First-principles data

MgZnSe2 (P-4m2), (100) face, MgSe termination above ZnSe, from the bulk band edges by r²SCAN+rVV10 -> electron affinity (EA) 3.58 eV
BiMgVO5 (P21/c), (010) surface, ending in O over O by DFT (r2SCAN) -> specific surface energy 0.73 J/m^2
Mg2GeSe4 (Pnma), substitutional Al on the Ge site by r²SCAN with HSE06 band edges (remark: further charges may be stable) -> 0–0 transition energy for electron capture starting from charge state 0 1.94 eV, reorganization energy for electron capture by the q = 0 defect 0.51 eV, mean energy of the phonons coupled to electron capture by a center of charge 0 28 meV, lower limit of the Huang-Rhys parameter for electron capture at q = 0 18.0, classical energy barrier to non-radiative electron capture by the defect in charge state 0 1.02 eV, luminescence band maximum for radiative capture of an electron by the defect with charge 0 1.44 eV
InAl2Sb3 (Cc), interstitial Sb, in the growth that favours it most by r²SCAN+rVV10 with HSE06 band edges (remark: further charges may be stable) -> formation energy at the VBM for charge state +3 2.47 eV, formation energy at the VBM for charge state +2 2.70 eV, formation energy at the VBM for charge state +1 3.00 eV, formation energy at the VBM for charge state 0 3.31 eV, formation energy at the VBM for charge state -1 3.99 eV, formation energy at the VBM for charge state -2 6.08 eV
SrV2O5 (Pmmn), (001) surface, ending in 2 O over Sr, from the bulk band edges by hybrid DFT (HSE06) -> ionisation energy 5.55 eV
Cu2MgSiS4 (Pmn2_1), S vacancy, site 2a at 0 0.36 0.89 by DD-RSH-CAM (remark: further charges may be stable) -> (+2/0) CTL above the VBM 0.74 eV, (+2/0) CTL below the CBM 3.09 eV, (0/-1) CTL above the VBM 2.89 eV, (0/-1) CTL below the CBM 0.94 eV, (-1/-2) CTL above the VBM 3.37 eV, (-1/-2) CTL below the CBM 0.46 eV
C24H26Cd2N4O10 (P-1), (010) face, H (out of HO) termination above H (out of CH2O2), CH (out of CH2), H (out of CH2), Cd, CHO2 (out of CH2O2), O (out of HO) and HN, from the bulk band edges by hybrid DFT (HSE06) -> ionisation energy 6.25 eV
AlxIr1−xF3 (x = 0.25) (R-3c), random-alloy phase by DFT (r2SCAN) -> mean first-shell distance R for Al–F pairs 1.82 angstrom, mean first-shell distance R for Ir–F pairs 2.01 angstrom
Ba(AsF6)F (P-1), interstitial H, in the growth that favours it most by r²SCAN with HSE06 band edges -> formation energy at the VBM for charge state +1 -3.17 eV, formation energy at the VBM for charge state 0 1.73 eV, formation energy at the VBM for charge state -1 5.54 eV
neodymium phosphate (P6_222), (10-10) face, 2 O termination above 2 O and Nd2P2, from the bulk band edges by hybrid DFT (HSE06) (remark: 4f levels left out) -> ionisation energy 8.62 eV
Pt2SnS6 (C2/m), S-on-Sn antisite, in the growth that favours it most by r²SCAN+rVV10 with HSE06 band edges (remark: further charges may be stable) -> formation energy at the VBM for charge state +2 1.32 eV, formation energy at the VBM for charge state +1 1.32 eV, formation energy at the VBM for charge state 0 1.75 eV
Bi4In2S9 (P-3c1), (01-12) surface, ending in S over 2 S, from the bulk band edges by r²SCAN+rVV10 -> ionisation energy 5.36 eV